DFT results

formula	system	theory	remark	result
Ir2Si-terminated MnP-type IrSi(101) / 7.3 F atoms per nm² / Ir2Si-terminated MnP-type IrSi(101) junction	listed bottom first, close-packed rows parallel across the junction, the two leads twinned	PBEsol+SOC + Landauer transport	the same calculation in r2SCAN missed its lab check on sharp joins of pure metals; an idealized interface; may not be converged; a lower structure may exist	RA 8.70 fΩ m²; R̄ 68.4 %; ballistic Landauer conductance per unit area 0.07868 ×10¹⁵ S/m²
a-In–Ga–Zn–O with cation ratio In:Ga:Zn = 2:1:2	O vacancy (charge +1; the missing O was bonded to 1 In, 1 Ga and 1 Zn; nearest metals Ga at 1.8 Å, Zn at 1.9 Å, In at 2.4 Å, Zn at 3.3 Å and Zn at 3.4 Å)	DFT (r2SCAN)	not checked against measurements; a learned potential made the glass; this form is never the stable one in HSE06	square root of the second central moment of the full EPR spectrum due to In, Ga and H hyperfine interactions 30.0 mT; RMS field spread σ_B of the whole In, Ga and H EPR hyperfine pattern about its center of gravity (largest single-nucleus contribution excluded) 8.1 mT; spin-density participation ratio normalised to a cell of about 160 atoms 0.060
wurtzite Al0.75Sc0.25N with Lu on 8.33% of the cation sites	stress-free, one quasi-random Al32Sc12Lu4N48 cell	hybrid DFT (HSE06)	the same calculation in r2SCAN+rVV10 missed its lab check	ε∞ (E ⊥ c) 4.76; optical dielectric constant along the c-axis 4.96
ZrO2 in the polar orthorhombic Pca2_1 phase	film orientation (001), 0% biaxial strain, lowest unconstrained path located for switching 32 formula units	HSE06 on r2SCAN+rVV10 geometries	-	calculated band gap (at the transition state) 5.59 eV
amorphous SiO2 surface with an OH density of 4.1 nm⁻²	MoCl5 adsorbed on a full inhibitor layer of butanoic acid (bound by nPrCOOH + OH* → C4H7O2* + H2O; 3.4 per nm²), less one molecule per cell,, supercell area 1.45 nm², p_gas = 10 Pa	transition-state theory on optB88-vdW//r2SCAN+rVV10	not checked against measurements; one patch of a glass that a learned potential made; the slab has a lower form; with estimated vibrations	log₁₀ of the equilibrium fractional surface coverage of the undissociated molecule at 400 °C, reactions excluded -4.2
reaction Co(CH3C(CH2)CH3)Cl* → CoCl* + CH3C(CH2)CH3* on Al/Co-terminated CoAl(110)	-	rev-vdW-DF2	this method puts whole depositions too far uphill; the program warned about an electronic state	reaction energy with each species adsorbed separately -0.23 eV
bare tungsten(110)	reaction [C7H5O]* + MoCl5 → Cl* + [C7H5O]MoCl4* at a full inhibitor layer of benzaldehyde (bound by benzaldehyde → C7H5O* + ½ H2; 2.0 per nm²), supercell area of 1.48 nm²	r2SCAN+rVV10	-	reacting Mo-O distance at the transition state 2.21 angstrom; reacting Mo-Cl distance at the transition state 2.37 angstrom; reacting Cl-W distance at the transition state 3.72 angstrom
W at the Ru(0001)/bilayer graphene coincidence interface	substituting on the most compressed Ru site, one solute atom per 0.82 nm², matched at 13:16 surface cells, rotated by 13.9°, graphene strained by -1% and -1%	r2SCAN+rVV10	not checked against measurements; an idealized interface, with no sites tried inside the graphene	energy of the segregated solute minus that of the solute on a substitutional site in bulk Ru 0.10 eV
the gas-phase ligand exchange SiBr4 + Al(CH3)2Cl → SiBr3Cl + Al(CH3)2Br	-	transition-state theory with Eckart tunneling on PW6B95-D3(BJ)//ωB97X-D3(BJ)	not checked against measurements	log₁₀[k_∞(100 °C)/(cm³ molec⁻¹ s⁻¹)] -22.9; log₁₀[k_∞(200 °C)/(cm³ molec⁻¹ s⁻¹)] -21.3; log₁₀[k_∞(300 °C)/(cm³ molec⁻¹ s⁻¹)] -20.2; log₁₀[k_∞(400 °C)/(cm³ molec⁻¹ s⁻¹)] -19.3
β-Si3N4(0001), surface coverage 6.0 NH2 nm⁻² and 6.0 NH nm⁻²	reaction N-SiCl3* + NH3 → N-SiCl2(NH2)* + HCl (co-reactant's ligand exchange; following N-H* + SiCl4 → N-SiCl3* + HCl; the grafted Si is bonded to one NH of the surface), surface supercell of 1.50 nm²	r2SCAN+rVV10	not checked against measurements	adsorption energy before reaction, E(adsorbed) − E(separated) -0.36 eV; energy of the separated products relative to the separated reactants 0.29 eV; ΔE_rxn from the separated reactants to the adsorbed products, prior to desorption -0.85 eV; desorption energy of the volatile product 1.14 eV
Ti(NH2)CpCl2 adsorbed on N/Ti-terminated TiN(100)	-	RPBE//rev-vdW-DF2	the same calculation in rev-vdW-DF2 missed its lab check	formation energy E_f with respect to solid titanium and gaseous CH4, HCl, NH3 and H2 2.25 eV
aqueous conversion of [Au(C2O4)(H2O)]⁻ (linear, singlet, ligand bound by 1 carboxyl O) to [Au(C2HO4)(OH)]⁻ (linear, singlet, ligand bound by 1 carboxyl O, protonated at carboxyl O)	balanced by liquid water; ligand, in any protonation state: oxalate	r2SCAN-D4/SMD//B3LYP-D4 with no outer waters	not checked against measurements	ΔG°(25 °C) -3.0 kJ mol⁻¹